Calculated properties

compound & space group & case & functional & remark & result \\
\hline
Mo-Ru-Ni compound Mo$_2$RuNi & #139 & - & SCAN & - & average DOS within approximately ±0.2 eV of the Fermi level 0.493 states/eV per atom; ⟨v$_F$⟩ 6.615 10⁵ m/s \\
TiHfSe$_2$Te$_2$ & #164 & +1.5% uniaxial strain along [11-20] & rVV10 & - & average DOS within approximately ±0.2 eV of the Fermi level 0.522 states/eV per atom; strain energy 1.427 meV/atom; applied uniaxial stress (σ > 0 for tension) 1.169 GPa \\
Nb$_2$RuN (niobium ruthenium nitride) & #187 & - & HSEsol & - & average DOS within approximately ±0.2 eV of the Fermi level 0.784 states/eV per atom; ⟨v$_F$⟩ 3.291 10⁵ m/s \\
Ca2PdCuAl4 & Amm2 & - & N12 & - & average DOS within approximately ±0.2 eV of the Fermi level 0.395 states/eV per atom \\
Ir-Au-Zn compound Ir$_2$AuZn$_3$ & #65 & - & HISS & - & average DOS within approximately ±0.2 eV of the Fermi level 0.145 states/eV per atom \\
Fe-Cu-Ga compound FeCu$_2$Ga$_4$ & #139 & on the lattice of FeCu2Al4 & r2SCAN & doubtful: the cells may be in different spin or electronic states, so their differences needn't come from the stated change & average DOS within approximately ±0.2 eV of the Fermi level 0.275 states/eV per atom \\
Hf-Zr-Ag compound HfZr$_2$Ag & #123 & - & PBEsol & - & average DOS within approximately ±0.2 eV of the Fermi level 0.781 states/eV per atom; ⟨v$_F$⟩ 2.848 10⁵ m/s; modulus of rigidity (Hill average) 49.26 GPa; Hill-averaged Young's modulus 128.9 GPa; elastic stiffness constant C$_{11}$ 181.4 GPa; elastic stiffness constant C$_{12}$ 56.32 GPa \\
VRuSi (vanadium ruthenium silicide) & #107 & - & r2SCAN & - & average DOS within approximately ±0.2 eV of the Fermi level 0.581 states/eV per atom; ⟨v$_F$⟩ 3.665 10⁵ m/s; unscreened plasma energy averaged over polarisation directions 4.397 eV; bare in-plane plasma frequency ω$_p$,ab 4.139 eV; c-axis unscreened plasma energy 4.874 eV; mean ρ$_0$ × λ over crystal directions 10.99 10⁻¹⁶ Ω m² \\
TaAs & P-62m & - & SG4 & - & average DOS within approximately ±0.2 eV of the Fermi level 0.433 states/eV per atom \\
FeRh2In & P4/mmm & -4.5% uniaxial strain along [100] & r2SCAN+rVV10 & - & average DOS within approximately ±0.2 eV of the Fermi level 0.399 states/eV per atom; ⟨v$_F$⟩ 4.742 10⁵ m/s; spin polarization near E$_F$ -23.40 %; largest local spin magnetic moment μ$_{spin}$ 3.450 μ_B; applied uniaxial stress (σ > 0 for tension) -6.804 GPa \\
NiAs-type ScTe & - & +2% uniaxial strain along [1-100] & r2SCAN & - & average DOS within approximately ±0.2 eV of the Fermi level 0.789 states/eV per atom; strain energy 2.236 meV/atom; applied uniaxial stress (σ > 0 for tension) 1.134 GPa \\
Nb-Pt-Al compound Nb$_2$PtAl$_3$ & #65 & -1% biaxial strain in the (001) plane & WC & - & average DOS within approximately ±0.2 eV of the Fermi level 0.314 states/eV per atom \\
Sr-Ca-Pt-Zn compound SrCaPtZn & #216 & - & PBEsol & - & average DOS within approximately ±0.2 eV of the Fermi level 0.647 states/eV per atom; ⟨v$_F$⟩ 6.393 10⁵ m/s; modulus of rigidity (Hill average) 19.72 GPa; Hill-averaged Young's modulus 52.34 GPa; elastic stiffness constant C$_{11}$ 71.82 GPa; elastic stiffness constant C$_{12}$ 39.73 GPa \\
Cd-Ag-Zn compound Cd$_2$AgZn & #99 & - & r2SCAN+SOC & - & average DOS within approximately ±0.2 eV of the Fermi level 0.272 states/eV per atom; ⟨v$_F$⟩ 11.48 10⁵ m/s \\
Sc$_2$SbSe & #123 & - & SCAN & - & average DOS within approximately ±0.2 eV of the Fermi level 0.446 states/eV per atom; ⟨v$_F$⟩ 5.595 10⁵ m/s \\
Zr5Li & P4/mmm & - & MS-PBEl & - & average DOS within approximately ±0.2 eV of the Fermi level 1.135 states/eV per atom \\
TiVC (titanium vanadium carbide) & #65 & - & r2SCAN+SOC & - & average DOS within approximately ±0.2 eV of the Fermi level 0.533 states/eV per atom \\
V-Sn compound VSn$_3$ & #139 & - & r2SCAN+D3(BJ)-ATM & - & average DOS within approximately ±0.2 eV of the Fermi level 0.672 states/eV per atom; ⟨v$_F$⟩ 4.742 10⁵ m/s; spin polarization near E$_F$ 40.43 % \\
CsRbK2CuAs2 & R3m & - & r2SCAN & - & average DOS within approximately ±0.2 eV of the Fermi level 0.473 states/eV per atom; spin polarization near E$_F$ -90.57 %; largest local spin magnetic moment μ$_{spin}$ 0.173 μ_B \\
Ta-Nb-Au compound TaNbAu$_3$ & #63 & - & r2SCAN-L & - & average DOS within approximately ±0.2 eV of the Fermi level 0.675 states/eV per atom \\
W-Mo-Co-Al compound WMoCoAl & #216 & - & LDA & - & average DOS within approximately ±0.2 eV of the Fermi level 0.371 states/eV per atom; ⟨v$_F$⟩ 2.553 10⁵ m/s \\
TaNb3Mo4 & Pmm2 & - & vdW-DF2 & - & average DOS within approximately ±0.2 eV of the Fermi level 1.111 states/eV per atom \\
Al$_2$Zn$_4$Ba$_2$SiGe & #38 & - & PBEsol & - & average DOS within approximately ±0.2 eV of the Fermi level 0.360 states/eV per atom \\
Ti-Ir-Cu compound TiIrCu$_4$ & #216 & - & HSE06 & - & average DOS within approximately ±0.2 eV of the Fermi level 0.661 states/eV per atom \\